formula, space group, lab value, theory, result
Y3Zn4Al2, C2/m, -, r2SCAN, plasma frequency 3.91 eV; √⟨v_F²⟩ 4.48 ×10⁵ m/s; ρ·λ 15.6 ×10⁻¹⁶ Ω m²; plasma frequency along the direction where it is lowest 3.65 eV; maximum Drude plasma frequency 4.23 eV; ρλ product along the best axis 12.9 ×10⁻¹⁶ Ω m²
Ag5Li6Zn, C2/m, -, r2SCAN, plasma frequency 6.84 eV; √⟨v_F²⟩ 9.89 ×10⁵ m/s; ρ·λ 10.9 ×10⁻¹⁶ Ω m²; plasma frequency along the direction where it is lowest 6.47 eV; maximum Drude plasma frequency 7.35 eV; ρλ product along the best axis 9.60 ×10⁻¹⁶ Ω m²
CsMnPuF6, P312, -, r2SCAN+U, V/N 21.9 Å³ per atom
As3P3SSc8, R-3m, -, r2SCAN, mean net atomic charge of Sc from Bader analysis 1.57 e; mean net atomic charge of As from Bader analysis -1.78 e; mean net atomic charge of P from Bader analysis -1.90 e; mean net atomic charge of S from Bader analysis -1.51 e
dhcp yttrium, P63/mmc, "Y (hcp, P63/mmc): Young's modulus = 63.6 GPa, Poisson's ratio = 0.258, density = 4.47 g/cm³ (298 K); Y (hexagonal, P63/mmc): bulk modulus = 41.2 GPa; Y (α, P63/mmc): shear modulus = 25.5 GPa", r2SCAN, shear modulus G 24.3 GPa; elastic modulus (E) 60.3 GPa; transverse contraction ratio 0.24; ρ 4.39 g/cm3; bulk modulus 38.9 GPa; universal elastic anisotropy index 0.12
Nd3O7Ta, Cmcm, -, r2SCAN, mean atoms-in-molecules (AIM) basin volume for Nd 16.5 Å3; mean atoms-in-molecules (AIM) basin volume for Ta 9.1 Å3; mean atoms-in-molecules (AIM) basin volume for O 14.5 Å3
Au8SbZn2, C2/m, -, r2SCAN, ε′(633 nm) -17; imaginary permittivity ε″ at 633 nm 19
Fe5Mn3, Pmm2, -, r2SCAN, Mn 3d orbital occupancy per atom 5.7; barycentre of the filled part of the Mn 3d band referenced to the Fermi energy -2.65 eV; Fe 3d orbital occupancy per atom 6.8; barycentre of the filled part of the Fe 3d band referenced to the Fermi energy -2.49 eV